crystal; symmetry; system; theory; result
NbW2Mo2S10; Cm; sheet, 2 layers; r²SCAN; vacuum work function 5.97 eV
AuBS₂; P2₁; -; PBEsol; cell volume per atom 17.4 Å3/atom
Ga₄Zn₃AuY₂; C222; Ga-site Al (site 1 of 3), 1 in 12; r²SCAN; N(E) within ~0.4 eV of E_F 0.302 states/eV per atom
InGa7TeSe7; P1; neutral Se vacancy (site 5 of 7), 32-atom cell, from the pure elements; PET-OMat-S+D3(BJ) (machine-learned potential); formation enthalpy 2.97 eV
B11 AuTi; P4/nmm; Au-site Ag, 6.25% Ag; HSE06; N(E) within ~0.4 eV of E_F 0.384 states/eV per atom
FeSb₂O₆; P4₂/mnm; -; HSE06; "N(E) within ~0.4 eV of E_F 0.089 states/eV per atom; spin polarization near the Fermi level -94.88 %; maximum site-projected spin moment 3.600 μB"
Ba2SrAg; R3m; -; PBEsol; "N(E) within ~0.2 eV of E_F 1.240 states/eV per atom; avg. Fermi velocity v_F 2.078 10⁵ m/s; Hill shear modulus 3.81 GPa; E_Hill 10.29 GPa; C11 19.35 GPa; C12 6.49 GPa"
Sc3Au2Al2Zn2; Cm; -; PBEsol; N(E) within ~0.4 eV of E_F 0.618 states/eV per atom